CaPt2O4 (space group P42/mmc), Cu substituting for Pt, 1 in 8 by DFT (PBEsol) → density of electronic states g(E) within roughly 0.4 eV on either side of the Fermi level 0.605 states/eV per atom